DFT results

AlCoIrTi (No. 216); r2SCAN+rVV10; net magnetization: 0.25 μB per atom